{"formula": "O2Sc2Sn", "sg": "I4/mmm, tetragonal", "case": "(100) surface plane, slab thickness = 5.3 Å", "xc": "SG4", "mean density of states in a window of roughly ±0.2 eV centred on E_F [states/eV per atom]": 0.400}
{"formula": "ZrSb", "sg": "Cmcm", "case": "(010) surface, 10.4 Å film", "xc": "r2SCAN", "mean density of states in a window of roughly ±0.2 eV centred on E_F [states/eV per atom]": 0.646}